Calculated properties

crystal, method, minimum interfacial distance [Å], interface dipole (ID) [eV]
Cu(111) (Fm-3m) on top of Ca2SnO4(010) (Pbam), r²SCAN+rVV10, 1.94, -0.228
Pnma PtSi(101) on P-4m2 CdZnTe2(100) [zincblende (110)], r²SCAN+rVV10, 2.71, 0.381